Simulation summary

Within r2SCAN, CaAlAs in Pnma is found to have a DOS at EF of 0.079 per eV per atom.